crystal  space group  theory  total (electronic + ionic) dielectric constant
ZnAlBO4  I-4  PBEsol  7.0